Simulation summary

NbNi2Si2 (space group I4/mmm) (keeping the ZrNi2Si2 lattice) was studied in PBEsol, where its N(E) within ~0.2 eV of EF equals 0.563 states/eV per atom.
RbNaZnS2 (space group C2/c) was studied in PET-OMat-S+D3(BJ) (machine-learned potential), where its atomic volume equals 25 Å³ per atom.
Within SCAN, CoSi2Al6 (space group P-62m) is found to have an atomic volume of 15 Å³ per atom.
Within HSE06, CdTe (space group P42/mnm) is found to have a computed band gap Eg of 1.6 eV. Experiment gives CdTe (phase not stated) a band gap of 1.5 eV (rounded value).
Within WC, MgZn7Ge4 (space group P-43m) is found to have a N(E) within ~0.4 eV of EF of 0.220 states/eV per atom.
Within PET-OMAD-S (machine-learned potential), Al2GaB2P5 (space group Cm) is found to have an atomic volume of 16 Å³ per atom.
BiNbO4 (space group C2/c) (+1% equibiaxial strain in (001)) was studied in r2SCAN, where its energy difference ΔE with respect to the unstrained lattice equals 1.101 meV atom⁻¹ and its mean in-plane stress σ∥ (positive = tensile) equals 1.270 GPa.
Within PBEsol, Cu2CdPbTe4 (space group I-42m) is found to have a N(E) within ~0.2 eV of EF of 0.264 states/eV per atom, a shear modulus (VRH average) of 15.80 GPa, a Young's modulus (Voigt–Reuss–Hill average) of 42.70 GPa, a single-crystal elastic constant C11 of 60.90 GPa, a single-crystal elastic constant C12 of 41.41 GPa and a single-crystal elastic constant C13 of 41.24 GPa.